DFT results

Sn2CSi5 (space group Cmm2, no. 35), uniaxial ε_[100] = -3%, ε_⊥ = 0 by DFT-LDA -> computed band gap 0.0 eV
anti-Ruddlesden–Popper Ba4As2O (space group I4/mmm, no. 139) by HSE06@PBE -> computed band gap 1.3 eV
Sc2InGaO6 (space group R3), +1.5% shear strain between [0001] and [11-20] by optB86b-vdW -> computed band gap 3.8 eV
Ba2CaNb3O9 (space group Cmmm), -2% uniaxial strain along [100] by DFT (PBE) -> computed band gap 0.0 eV